Formula  Symmetry  Method  Volume [A^3/atom]
tetragonal Ti2NiRh  P4/mmm  r²SCAN  14.0